DFT results

Formula; System; Functional; Remark; Result
H at the Σ11 (113)[1-10] STGB of Cu (fcc); interstitial, 4.72 solute atoms per nm²; LAK + Landauer transport; the same calculation in r2SCAN missed its lab check on pure metals' clean boundaries; "increase in resistance-area product over the clean boundary 0.107 fΩ m²; Sharvin-corrected specific resistance 0.174 fΩ m²; average electron reflection coefficient 16.5 %; Landauer conductance per unit area 0.9455 ×10¹⁵ S/m²"
InGaZnO4 (amorphous, low density, 5.24 g/cm³); "O atom (bonded to 2 In and 2 Zn; 3.39 Å from the defect) at interstitial H (charge +1; as a hydroxyl; nearest metals Ga at 2.3 Å, Zn at 2.6 Å, In at 2.6 Å, Zn at 3.1 Å and Zn at 3.4 Å)"; DFT (r2SCAN); "not checked against measurements; a learned potential made the glass; without the cell's charged background, about 0.2 eV higher per unit of positive charge; with the core hole its sign may differ"; "O 1s BE shift (initial state only) vs. mean O BE of the defect-free film -0.19 eV; initial-state O 1s core-level binding energy shift relative to the same atom in the defect-free structure 0.18 eV"
P in place of one Ru atom in the top plane of the stepped Ru(10-15) surface; -; BEEF-vdW on rescaled rev-vdW-DF2 geometries; the same calculation in rev-vdW-DF2 missed its lab check on pure metals; "substitution energy of P for Ru (P referenced to gas-phase PH3 minus 3/2 H2, Ru to solid Ru) -2.44 eV; segregation energy ΔE_seg referenced to a like site 3.9 Å beneath the surface (negative values favour this site) -2.76 eV"
the aqueous conversion of [Hf(HPO4)(OH)2(H2O)3] (pentagonal bipyramidal, singlet, ligand bound by 2 phosphoryl O, protonated at phosphoryl O) to [Hf(HPO4)(OH)2(H2O)3] (octahedral, singlet, ligand bound by 1 phosphoryl O, protonated at phosphoryl O); ligand, in any protonation state: phosphate; LC-ωPBE-D3(BJ)/SMD//B3LYP-D4 with no outer waters; not checked against measurements; ΔG°(25 °C) 5.3 kJ/mol